Simulation summary

| formula | system | functional | remark | result |
|---|---|---|---|---|
| amorphous gallium-zinc oxide (1:5 Ga:Zn) | Zn atom (bonded to 4 O; 3.84 Å from the defect) at an O vacancy holding one H (charge -1; as H on metal; the missing O was bonded to 2 Ga and 1 Zn; nearest metals Ga at 1.6 Å, Zn at 2.0 Å, Ga at 2.9 Å, Zn at 3.0 Å and Zn at 3.3 Å) | r2SCAN meta-GGA | such values missed their lab check; a learned potential made the glass; metals trap two of the electrons, and in HSE06 such forms are almost never as stable as charge +1 | ⁶⁷Zn C_Q 26.9 MHz; quadrupole asymmetry parameter η 0.46 |
| amorphous indium-zinc oxide (1:2 In:Zn) | Zn atom (bonded to 4 O; 3.47 Å from the defect) at an O vacancy with one H 2.4 Å away (charge -1; as H on metal; the missing O was bonded to 2 In and 2 Zn; the metals nearest to the vacant site are In at 1.8 Å, Zn at 2.2 Å, In at 2.4 Å, Zn at 2.4 Å and Zn at 3.5 Å) | HSE06 on r²SCAN geometries | such values missed their lab check; a learned potential made the glass; it may ionize in a larger cell; metals trap two of the electrons, and in HSE06 such forms are almost never as stable as charge +1 | ⁶⁷Zn C_Q -23.1 MHz |